triclinic CuZn(OH)4 (P1) by r2SCAN+rVV10 → net moment 0.00 μB per atom
hexagonal Lu3CuZn2In3 (P-62m) by DFT (r2SCAN) → net moment 0.00 μB per atom
trigonal Li4MnOCl4 (P-3m1) by DFT (r2SCAN) → net moment 0.00 μB per atom
Pb2ReO5 (C2/m) by DFT-PBEsol → net moment 0.00 μB per atom
rhombohedral LiY2CuTe4 (R3m) by DFT (r2SCAN) → net moment 0.00 μB per atom
cubic ReBe16B6 (Fd-3m) by DFT-PBEsol → net moment 0.00 μB per atom
orthorhombic Ti2O2N (Pnma) by DFT-PBE → net moment 0.00 μB per atom
orthorhombic OsOBr (Pmmn) by r2SCAN+D3 → net moment 0.00 μB per atom
cubic Ti7Sb (Pm-3) by DFT-PBE → net moment 0.00 μB per atom
trigonal CsCuCl3 (cesium copper trichloride) (P-3) by r2SCAN+rVV10 (remark: the magnetic order is undecided) → net moment 0.07 μB per atom
orthorhombic RbNbV2O8 (Pnma) by r2SCAN+rVV10 → net moment 0.00 μB per atom
orthorhombic SrFeO4 (strontium ferrate(VI)) (Pnma) by r2SCAN+U → net moment 0.00 μB per atom
tetragonal ZrTaP (P4/nmm) by DFT-PBE → net moment 0.00 μB per atom
CrNb3N4 (Pm-3m) by DFT-PBE → net moment 0.28 μB per atom
SrMnO2 (R-3m) by r2SCAN+U → net moment 0.00 μB per atom
BaCuSi3 (I4mm) by DFT (r2SCAN) → net moment 0.00 μB per atom
monoclinic Cu3O4 (P2_1/c) by r2SCAN+rVV10 → net moment 0.11 μB per atom
Th2Au2Sn (Cmmm) by DFT (r2SCAN) → net moment 0.00 μB per atom
tetragonal MnNbO4 (I-4m2) by DFT (r2SCAN) → net moment 0.33 μB per atom
tetragonal ordered CaGe0.5Si0.5N2 (I-4) by r2SCANh → net moment 0.00 μB per atom
triclinic Li3V7O10 (P1) by r2SCAN+U → net moment 0.10 μB per atom
monoclinic AgCdO2 (C2/m) by DFT (r2SCAN) → net moment 0.00 μB per atom
orthorhombic Ti5GeAs2 (Cmcm) by DFT (r2SCAN) (remark: the magnetic order is undecided) → net moment 0.08 μB per atom
orthorhombic CaTa2O4 (Pnnm) by DFT (r2SCAN) → net moment 0.00 μB per atom
monoclinic BaB2O4 (BBO) (C2) by DFT (r2SCAN) → net moment 0.00 μB per atom
tetragonal Nb3Co5B2 (P4/mbm) by DFT (r2SCAN) → net moment 0.60 μB per atom
orthorhombic TbGaF6 (Imma) by DFT-PBE (remark: 4f moments left out) → net moment 0.00 μB per atom
monoclinic Rh7B2 (C2/m) by DFT (r2SCAN) → net moment 0.35 μB per atom
monoclinic SbBr3Cl6 (C2) by r2SCAN+D4 → net moment 0.00 μB per atom
NiGe2 (Cmce) by DFT (r2SCAN) → net moment 0.00 μB per atom
rhombohedral Tl2MgMnO6 (R-3) by DFT (r2SCAN) → net moment 0.00 μB per atom
cubic Sc3Os2B (Fd-3m) by DFT (r2SCAN) → net moment 0.09 μB per atom